DFT results

(1̄11)-oriented monoclinic HfO₂ after surface hydroxylation (2.3 × 10¹⁴ terminal and 2.3 × 10¹⁴ bridging OH groups/cm²), C atom (in C12H14Hf; bonded to H, 2 C and Hf; one of 8 alike) of the adsorbed product of the step O-H* + O-Hf(MeCp)2(OMe)* → (O)2Hf(MeCp)2* + MeOH (earlier: Hf(MeCp)2Me(OMe) binds at O-H and loses Me as CH4), adsorbate coverage of 0.76 per nm² | PBEsol ΔSCF on r2SCAN+rVV10 geometries (remark: its lab check passed, but had no case like this; the product may have lower forms) | C 1s BE (vs. E_vac of the adsorbate-free surface, one-point calibration to experiment) 289.68 eV
threefold-coordinated Si atom with one dangling bond and three Si neighbours, near the interface between HfSiO₄ and Si(001), 0.6 Å into the Si from interface 1, the upper (001) face of Si against HfSiO4, total charge 0, reaction: Si• + H2O → Si-OH + H | RPBE (remark: one path at one site in one model; the released atom ends up bonded, not free; an end point may not be fully relaxed; more than one step, with one saddle converged; the path dips below its start; the reactants have a lower arrangement; not checked against measurements) | forward barrier height 0.47 eV
Si vacancy with added H near the interface of SiO2 on Si(001) (model 3), in the silicon, 3.4 Å away from interface 1 | r²SCAN (remark: one site in one model; a nearby site is lower; a lower state of another sort isn't counted; includes a wider rearrangement of the stack; not checked against measurements) | H binding energy for a Fermi level at the top of the Si valence band, measured from interstitial H lying 8.3 Å into the Si (positive means bound) 1.56 eV | H binding energy referenced to an interstitial site 8.3 Å inside the Si (Fermi level at the center of the Si bandgap, positive if favorable) 2.03 eV
ZnGaInO₄ (P2/m, #10), Nᵢ center, Ga and Zn ordered in rows, charge +1, spin 1, about Cs symmetry, nucleus: Ga with 5 O at 1.87 to 2.11 Å, 2.59 Å from the atom with the most spin | DD-PBE0 on HSE06 geometries (remark: this charge is never the stable one) | e²qQ/h for ⁶⁹Ga 13.4 MHz | atomic spin population (Voronoi partitioning) 0.008 electrons
In-doped polar orthorhombic HfO₂ (Pca2₁) with In on 12.5% of cation sites and charge-compensating vacancies on 3.12% of O sites, at zero stress, one Hf₂₈In₄O₆₂ SQS realization, spatially uniform switching, roles of polar and spacer layers exchanged | r2SCAN+rVV10 (remark: not checked against measurements) | ΔE_sw (switching barrier) 68.0 meV per formula unit | end-point energy difference of the switching path (final minus initial) at fixed dopant arrangement 23.8 meV per formula unit | switched charge density along c divided by two (P_s) 44.8 μC/cm²
β-Si3N4(0001) with 6.0 OH and 6.0 NH per nm², inhibitor layer of (dimethylamino)trimethylsilane (bound by SiMe3(NMe2) + H* → SiC3H9* + C2H7N), 1.50 nm² cell | ωB97M-V//r2SCAN+rVV10 (remark: r2SCAN+rVV10 missed its lab check on layers' densities and losses; the slab has a lower form) | differential reaction energy per molecule between coverages of 0 and 0.7 nm⁻² -1.07 eV | differential reaction energy per molecule between coverages of 0.7 and 1.3 nm⁻² -1.11 eV | differential reaction energy per molecule between coverages of 1.3 and 2 nm⁻² -1.14 eV | differential reaction energy per molecule between coverages of 2 and 2.7 nm⁻² -0.24 eV
gaseous TaCl5(PH3), name: pentachloro(phosphine)tantalum | ωB97X-D3(BJ) | Hirshfeld partial charge on tantalum 0.50 e | lowest Hirshfeld (stockholder) charge at any one chlorine centre -0.17 e | most positive Hirshfeld charge on a single Cl atom -0.11 e | total Hirshfeld charge q of the PH3 moiety 0.26 e
GaN (P6₃mc, #186), wurtzite, uniaxial tension along [101̄0], all other stress components relaxed | r²SCAN | transverse strain ε_⊥ orthogonal to [1̄21̄0] and the load under an applied tensile strain of 1% -0.2 % | transverse strain ε_⊥ orthogonal to [1̄21̄0] and the load under an applied tensile strain of 2.5% -0.4 % | transverse strain ε_⊥ orthogonal to [1̄21̄0] and the load under an applied tensile strain of 5% -0.9 % | transverse strain ε_⊥ orthogonal to [1̄21̄0] and the load under an applied tensile strain of 7.5% -1.4 % | transverse strain ε_⊥ orthogonal to [1̄21̄0] and the load under an applied tensile strain of 10% -1.9 % | transverse strain ε_⊥ orthogonal to [1̄21̄0] and the load under an applied tensile strain of 12.5% -2.4 %